Computed values

When the reaction Ru(cymene)(tmm)* → Ru(cyclo[C(CH(CH3)2)CHCHC(CH2)CHCH])(tmm)* + H* on Ru(0001) precovered with 7.5 NH per nm² (1.59 nm² cell, cymene: p-cymene, tmm: trimethylenemethane) is calculated with harmonic transition-state theory on optB88-vdW//rev-vdW-DF2 (remark: the same calculation in rev-vdW-DF2 missed its lab check on clean surfaces' barriers; the layer has a lower arrangement that the search missed; any barrier to entering the layer is left out; may be too fast, as any rise to the separated fragments isn't counted), the log10 γ (reaction probability per gas-phase collision with the surface, no blocking by the layer, 300 °C) is -3.7.
When the reaction N-H* + N-Si(NH2)3* → (N)2Si(NH2)2* + NH3 (condensation; following N-H* + SiCl4 → N-SiCl3* + HCl and then N-SiCl3* + NH3 → N-SiCl2(NH2)* + HCl and then N-SiCl2(NH2)* + NH3 → N-SiCl(NH2)2* + HCl and then N-SiCl(NH2)2* + NH3 → N-Si(NH2)3* + HCl; the grafted Si is bonded to one NH of the surface) on β-Si₃N₄(0001) slab with 6.0 NH₂ and 6.0 NH surface sites per nm² (1.50 nm² cell) is calculated with RPBE//r²SCAN+rVV10 (remark: not checked against measurements; a higher saddle may lie on the way), the barrier height ΔE‡ is 2.47 eV.
We ran PBE0-D3(BJ)//ωB97X-D3(BJ) on the reaction Rh(acac) + HBr → RhH(acac)Br in the gas phase (acac: acetylacetonate) (remark: the same calculation in ωB97M-V missed its lab check on activation energies; a ground state's spin is unsure) and found that its enthalpy of activation at 298 K (triplet pathway, from separated reactants) is -38.1 kJ/mol.
We ran RPBE on the (N_S + O_S) complex in 2H-molybdenum(IV) sulfide (2H polytype, at the measured lattice, charge -1, C3v symmetry, local vibrational mode: the highest of 3, shared by the defect's N and O) and found that its ν_harm is 666 cm^-1.
We ran DFT (r2SCAN) on cleavage through a sheet of Se on Mo sites in the (100) plane of Mo (molybdenum) [Im3̄m] (2.52 Se per nm² or 1 per 4 primitive cells of the plane, neutral cell, cut between atomic planes 1.58 Å apart) (remark: r2SCAN probably overstates the clean faces' magnetism) and found that its traction at a rigid opening displacement of 0.25 Å is 27.5 GPa, its traction at a rigid opening displacement of 0.45 Å is 34.6 GPa, its traction at a rigid opening displacement of 0.58 Å is 35.5 GPa, its traction at a rigid opening displacement of 0.65 Å is 35.3 GPa, its traction at a rigid opening displacement of 0.9 Å is 32.0 GPa and its traction at a rigid opening displacement of 1.4 Å is 22.6 GPa.
We ran r²SCAN+rVV10 on the reaction Mg-O + H2 → Mg-H + H-O of one molecule with one Mg-O bond in amorphous MgSiO3 (at one 2.21 Å bond picked as typical, with the attacked Mg bonded to 5 O, and the leaving O to 2 Si and 1 Mg at angles of 90° and 120° to the bond, in the product) (remark: a learned potential made the glass; other bonds change too) and found that its atoms-in-molecules (AIM) charge on the Mg undergoing attack is 1.69 e, its Bader charge on the leaving O atom is -1.54 e, its net atomic charge of the molecule's attacking H from Bader analysis is -0.75 e and its net Bader charge on the transferring H is 0.68 e.
When an O atom (bonded to 1 In and 3 Zn; 3.56 Å from the defect) at an O vacancy (charge +2; the missing O was bonded to 3 In and 1 Zn; nearest metals In at 2.3 Å, In at 2.4 Å, In at 2.7 Å, Zn at 2.8 Å and Zn at 3.2 Å) in amorphous In-Zn oxide (In:Zn = 1:5) is calculated with HSE06 on r²SCAN geometries (remark: such values missed their lab check; a learned potential made the glass; the sign means little, as η is near 1), the oxygen-17 quadrupolar coupling C_Q is -2.65 MHz.
We ran PBEsol on r²SCAN+rVV10 geometries on perovskite-phase KTaO₃ ((110) film at +2% biaxial strain, space group Cmm2, pseudocubic axes a ≤ b) (remark: this method missed its lab check) and found that its ion-clamped dielectric constant in the a direction is 5.39, its ion-clamped dielectric constant along b is 5.39 and its ε∞ (E ∥ c) is 5.02.
We ran HSE06 on r²SCAN geometries on a Ga atom (bonded to 4 O; 1.56 Å from the defect) at an O vacancy (charge +2; the missing O was bonded to 3 Ga; nearest metals Ga at 1.6 Å, Ga at 2.2 Å, Ga at 2.6 Å, Ga at 3.3 Å and Ga at 3.4 Å) in amorphous oxide of Ga and Zn in the atomic ratio 5:1 (remark: such values missed their lab check; a learned potential made the glass; includes a lasting rearrangement of the glass) and found that its ⁷¹Ga quadrupolar coupling constant C_Q is 21.0 MHz.
When the reaction cyclo[CH(O)CHCHCHCH]* → (Cp)* + O* on Pt(111) is calculated with optB88-vdW//rev-vdW-DF2 (remark: not checked against measurements), the energy change of the surface reaction, each species adsorbed on its own is -0.17 eV.
When the (B_Al + Zr_Al) complex in 2H-aluminium nitride (charge 0, spin 1/2, about C1 symmetry, nucleus: Zr with 5 N at 2.08 to 2.77 Å, part of the defect and with the most spin) is calculated with DD-PBE0 on HSE06 geometries, the atomic spin population (Voronoi partitioning) is 0.566 electrons.
We ran DFT (r2SCAN) on the layered hexagonal polymorph of Zn₀.₆₇Mg₀.₃₃O (kept unbuckled) with lithium on 8.33% of the metal sites and 4.17% of the oxygen sites vacant for charge balance (stress-free, one quasi-random Zn28Mg16Li4O46 cell) (remark: not checked against measurements) and found that its a is 3.459 angstrom and its c-axis length is 4.321 angstrom.